Al2 Ni9 Si1 in P4/mmm (at 3 GPa) was studied in r²SCAN, where its average volume per atom equals 11 Å^3/atom.
Al5 Au1 Mo1 Ti1 in Pmm2 was studied in PBEsol, where its lowest Γ-point phonon frequency excluding acoustic modes (imaginary reported as negative) equals 89.18 1/cm.
MoAl2 in I4/mmm was studied in HSE06, where its DOS within ~0.2 eV of EF equals 0.644 states/eV per atom and its mean magnitude of the group velocity on the Fermi surface equals 3.703 10⁵ m/s.
Within rVV10, C₁₀H₁₈ in P2₁/c (remark: doubtful) is found to have a me* of 1.76 mₑ.